DFT results

At the PBEsol+DMFT level, SrCu3O4 (P4/mmm) shows a highest long-lived on-site d-electron moment in the paramagnetic (PM) phase of 0.813 Bohr magnetons and a max. instantaneous d moment of 0.930 Bohr magnetons. At the DFT-HSE06 level, B4N2PAs (R3m) (-1% uniaxial strain along [0001]) shows a volume per atom of 9.1 A^3/atom.